a P vacancy with added H near the interface of Al2O3 on In-terminated InP(001), 2.0 Å into the InP from interface 1, the upper cation-terminated (001) face of InP against Al2O3 / DFT (r2SCAN) (remark: one site in one model; includes a wider rearrangement of the stack; the passivant doesn't stay bonded at the defect; its depth differs with its charge; not checked against measurements) / Eb (>0 bound) vs. interstitial H at 9.1 Å in InP, EF = E_VBM(InP) 0.59 eV